DFT results

| formula | symmetry | system | method | remark | result |
|---|---|---|---|---|---|
| HgZnTe2 | R3m | (11-20) surface, 4.4 Å film | r2SCAN+D4 | doubtful: it includes the strain energy of another functional's geometry | E<sub>surf</sub> 0.24 J m⁻² |
| rock salt titanium nitride | Fm-3m | neutral point defect V<sub>Ti</sub>, 32-atom supercell | PBE | - | average outward displacement of the defect's nearest neighbors 0.040 angstrom; maximum host-atom displacement 0.062 angstrom |
| HfZr4N5 | Immm | - | PBEsol | - | unit-cell parameter a 3.208 angstrom; lattice parameter b 4.540 angstrom; lattice parameter c 16.08 angstrom; ρ 8.697 g/cm^3; avg. NN distance r<sub>NN</sub> 2.260 angstrom; mean nearest-neighbour (NN) distance of zirconium for a coordination number of 6 2.277 angstrom |
| NiPdGe (010) | Amm2 | film thickness 16.6 Å | PBE | - | avg. NN distance r<sub>NN</sub> 2.407 angstrom; z<sub>max</sub> − z<sub>min</sub> of the slab's atomic positions 15.31 angstrom; shortest interatomic contact 2.323 angstrom |
| GaAlSb2 | Cm | (010) surface, 11.2 Å film | WC | - | electronic density of states near the Fermi level (within about 0.2 eV) 0.298 states/eV per atom |
| In5P3As2 | Cm | (010) surface, 6.4 Å film | PBE | - | avg. NN distance r<sub>NN</sub> 2.587 angstrom; z<sub>max</sub> − z<sub>min</sub> of the slab's atomic positions 4.885 angstrom; shortest interatomic contact 2.544 angstrom |
| Sn<sub>2</sub>GeSi (11-20) | P3m1 | 6.4 Å film with H-terminated surfaces | PBE | - | γ (relative to bulk and molecular H<sub>2</sub>) 0.164 J m⁻² |
| NaBiF4 | R-3m | - | r²SCAN | - | unit-cell parameter a 4.063 angstrom; lattice parameter c 18.66 angstrom; ρ 5.751 g/cm^3; avg. NN distance r<sub>NN</sub> 2.338 angstrom; shortest interatomic contact 2.229 angstrom |
| AlIn<sub>2</sub>N<sub>3</sub> | P3m1 | point defect Si<sub>Al</sub>, site fraction 1/4 | r²SCAN | - | calculated widest DOS gap near the Fermi level E<sub>F</sub> 0.452 eV; calculated energy of the lowest unoccupied state relative to the highest occupied state 0.000 eV |
| Al<sub>2</sub>RhLi | I4/mmm | neutral point defect V<sub>Rh</sub>, +2% biaxial strain in the (001) plane, 32-atom supercell | r²SCAN | - | electronic density of states near the Fermi level (within about 0.4 eV) 0.340 states/eV per atom |
| In<sub>2</sub>AlGa<sub>3</sub>N<sub>6</sub> | P31m | - | SevenNet-l3i5 (machine-learned potential) | - | polycrystalline P-wave velocity 6.598 km s⁻¹; transverse elastic wave velocity in the polycrystal 3.584 km s⁻¹; elastic Debye temperature θ<sub>D</sub> 508.2 K |
| Ga<sub>3</sub>AlTe<sub>4</sub> | - | freestanding sheet | PBE0@PBE | - | calculated band gap 2.37 eV |